formula; space group; system; functional; remark; change in the fault energy per 1% of sites (estimated for a dilute random solution) [mJ/m²]
ruthenium metal (Ru); Fm-3m, no. 225; arsenic on a ruthenium site at a coherent twin boundary (CTB) on (111); r2SCAN; "this method missed its lab check; the reference site may not be converged"; 18.0